Calculated properties

| crystal | space group | case | method | remark | result |
|---|---|---|---|---|---|
| LaCoGa6 | No. 123 | La_Co (q = 0) defect, 32 atoms per supercell | HSE06 | - | DOS near E_F (about ±0.4 eV) 0.326 states/eV per atom |
| Pt8Sb | I4/mmm | - | PBEsol | - | DOS near E_F (about ±0.4 eV) 0.957 states/eV per atom |
| Sr8Sb5Te | No. 82 | Vac_Sr (q = 0) defect (site 2 of 2), 28 atoms per supercell | r2SCAN | - | DOS near E_F (about ±0.4 eV) 0.645 states/eV per atom |
| LaNiGe | No. 194 | Vac_Ni (q = 0) defect, 24 atoms per supercell | LDA | - | DOS near E_F (about ±0.4 eV) 0.880 states/eV per atom |
| TaPt2 | No. 71 | H_i (q = 0) defect, 27 atoms per supercell | r2SCAN+SOC | - | DOS near E_F (about ±0.4 eV) 0.479 states/eV per atom |
| double perovskite LiLa2ReO6 | - | - | PBEsol | - | DOS near E_F (about ±0.4 eV) 0.376 states/eV per atom; near-E_F spin polarization 76.39 % |
| Hf2Co12P7 | No. 174 | Vac_P (q = 0) defect (site 1 of 3), 42 atoms per supercell | HSE06 | - | DOS near E_F (about ±0.4 eV) 0.169 states/eV per atom; near-E_F spin polarization 48.49 %; M_tot per cell 25.28 μB; largest atomic spin magnetic moment 1.758 μB |
| full-Heusler MnFe2Si | - | Ag_Si defect, site fraction 1/8 | r2SCAN | - | DOS near E_F (about ±0.4 eV) 0.906 states/eV per atom; near-E_F spin polarization -31.57 %; M_tot per cell 51.52 μB; largest atomic spin magnetic moment 2.718 μB |
| HfSe | No. 194 | Vac_Hf (q = 0) defect, 36 atoms per supercell | PBEsol | - | DOS near E_F (about ±0.4 eV) 0.342 states/eV per atom |
| SrRh2Ga2 | No. 139 | N_i (q = 0) defect, 25 atoms per supercell | TM | - | DOS near E_F (about ±0.4 eV) 0.266 states/eV per atom |
| La4SbTe7 | No. 115 | Vac_La (q = 0) defect (next to 9 Te), 24 atoms per supercell | r2SCAN+rVV10 | doubtful | DOS near E_F (about ±0.4 eV) 0.355 states/eV per atom |
| BaZn5 | No. 63 | - | MS-PBEl | - | DOS near E_F (about ±0.4 eV) 0.384 states/eV per atom |
| 1T-TiTe2 | P-3m1 | Sc substituting for Ti, 1 in 9 | rVV10 | - | DOS near E_F (about ±0.4 eV) 0.489 states/eV per atom |
| SnMoS2Se2 | No. 1 | P_S defect (site 1 of 4), site fraction 1/12 | HISS | - | DOS near E_F (about ±0.4 eV) 0.173 states/eV per atom |
| Ag4CuIn | No. 156 | Vac_Ag (q = 0) defect (site 4 of 4), 24 atoms per supercell | HSE06 | - | DOS near E_F (about ±0.4 eV) 0.240 states/eV per atom |
| TiCoSn | Pnma | - | r2SCAN | - | DOS near E_F (about ±0.4 eV) 0.530 states/eV per atom |
| TiWCo3Al3 | No. 115 | Vac_Co (q = 0) defect (next to 4 Al, 4 Co and 4 W), 32 atoms per supercell | PBEsol | doubtful | DOS near E_F (about ±0.4 eV) 0.939 states/eV per atom; near-E_F spin polarization 3.13 %; M_tot per cell 0.304 μB; largest atomic spin magnetic moment 0.949 μB |
| 2Ha-tantalum(IV) selenide | - | - | rev-vdW-DF2 | - | DOS near E_F (about ±0.4 eV) 0.664 states/eV per atom |
| Y2HfN3 | No. 164 | - | HSEsol | - | DOS near E_F (about ±0.4 eV) 0.159 states/eV per atom |
| ZrNiSi | No. 44 | C_i (q = 0) defect, 24 atoms per supercell | optB88-vdW | - | DOS near E_F (about ±0.4 eV) 0.549 states/eV per atom |
| Ba2Pd6GaAs | R-3m | - | HSE06 | doubtful: the average over energy may be far from the value at the Fermi level itself, and can even change the other way | DOS near E_F (about ±0.4 eV) 0.205 states/eV per atom |
| NbCu2Ga | No. 123 | - | HSE06 | - | DOS near E_F (about ±0.4 eV) 0.365 states/eV per atom |
| HfNi2Si2 | No. 139 | Pb_Hf defect, site fraction 1/5 | PBEsol | - | DOS near E_F (about ±0.4 eV) 0.532 states/eV per atom |
| MoPt2-type WPt2 | - | - | r2SCAN | - | DOS near E_F (about ±0.4 eV) 0.485 states/eV per atom |
| La2PdCu3As4 | No. 115 | Pd_Cu (q = 0) defect (5-fold site), 30 atoms per supercell | HSE06 | - | DOS near E_F (about ±0.4 eV) 0.259 states/eV per atom |
| NbRhNi4 | No. 216 | Co_Rh defect, site fraction 1/4 | r2SCAN | doubtful: two programs disagree under PBEsol | DOS near E_F (about ±0.4 eV) 0.820 states/eV per atom; M_tot per cell 7.723 μB; largest atomic spin magnetic moment 1.869 μB |
| Co5Ni3 | No. 65 | - | r2SCAN | - | DOS near E_F (about ±0.4 eV) 0.882 states/eV per atom; near-E_F spin polarization -70.06 %; largest atomic spin magnetic moment 1.982 μB |
| Sr2TiRuO6 | No. 225 | Bi_Ru defect, site fraction 1/4 | PBEsol | - | DOS near E_F (about ±0.4 eV) 0.238 states/eV per atom; near-E_F spin polarization -53.14 %; M_tot per cell 6.914 μB; largest atomic spin magnetic moment 1.245 μB |
| MgFePd6 | No. 123 | - | TM | - | DOS near E_F (about ±0.4 eV) 0.816 states/eV per atom; near-E_F spin polarization -13.65 %; largest atomic spin magnetic moment 3.258 μB |
| Hf2Zr2Ni3As8 | No. 115 | Pb_As defect (site 4 of 4), Pb doping level: 12.5% | r2SCAN+rVV10 | - | DOS near E_F (about ±0.4 eV) 0.479 states/eV per atom |
| TiFePt2 | No. 123 | Ru_Fe defect, site fraction 1/8 | r2SCAN+rVV10 | doubtful | DOS near E_F (about ±0.4 eV) 0.418 states/eV per atom; near-E_F spin polarization -65.44 %; M_tot per cell 15.04 μB; largest atomic spin magnetic moment 2.910 μB |
| La2PTe | No. 166 | I_Te defect, site fraction 1/7 | HSE12 | - | DOS near E_F (about ±0.4 eV) 0.327 states/eV per atom |